Simulation summary

crystal, system, theory, remark, "solution energy per Dy, taking up bixbyite Dy₂O₃ and giving off monoclinic HfO₂ [eV per Dy]", Δ(ΔE_vac) on doping (higher minus lower vacuum-level face of the undoped film) [eV]
polar o-phase (Pca21) Hf₀.₅Zr₀.₅O₂ (100) film with 6 layers of metal ions and vacuum on both sides, "polar axis c, Hf and Zr in alternate planes, 1×2 cell, bare, doped with 2 Dy for Hf and 1 O vacancy per 51 Å² cell, dopants in the outermost cation layer at the face with the lower vacuum level before doping", r2SCAN on r2SCAN+rVV10 geometries, not checked against measurements; the doped film is only metastable, 0.208, 0.97